{"formula": "Mg6NiO8", "sg": "Fm-3m", "case": "neutral nickel antisite on the magnesium site, 30-atom simulation cell", "xc": "HSE06", "theoretical electronic gap between occupied and empty levels [eV]": 2.541, "total magnetic moment per cell [μ_B]": 2, "largest local magnetic moment (spin contribution) [μ_B]": 1.735}